Compound  Symmetry  System  Functional  Result
rhombohedral In2S3  R-3c  +0.8% biaxial strain in the (0001) plane  MACE-MPA-0 (machine-learned potential)  lowest ω_opt(Γ) (< 0 if imaginary) 57.71 1/cm
trigonal ordered Cd0.25Mg0.75S  P3m1  -  PET-MAD-S 1.6 (machine-learned potential)  lowest ω_opt(Γ) (< 0 if imaginary) 44.51 1/cm
orthorhombic ordered Cd0.5Zn0.5F2  Cmmm  -  PBEsol  lowest ω_opt(Γ) (< 0 if imaginary) 36.77 1/cm; ε_∞ (isotropic average) 2.618; direction-averaged n(0) 1.618
orthorhombic CsInSeTe  Pmm2  -  PET-MAD-S 1.6 (machine-learned potential)  lowest ω_opt(Γ) (< 0 if imaginary) 25.46 1/cm
rhombohedral ordered La2S1.5Te1.5  R3m  -  PBE+D3(BJ)  lowest ω_opt(Γ) (< 0 if imaginary) 14.53 1/cm
rhombohedral ordered AlP0.5As0.5  R3m  -  PET-OMAD-S (machine-learned potential)  lowest ω_opt(Γ) (< 0 if imaginary) 81.31 1/cm
WNi2Al  Fm-3m  at 12 GPa  PET-OMAD-S (machine-learned potential)  lowest ω_opt(Γ) (< 0 if imaginary) 163.2 1/cm
chalcopyrite MgSiP2  I-42d  -  PBEsol  lowest ω_opt(Γ) (< 0 if imaginary) 114.5 1/cm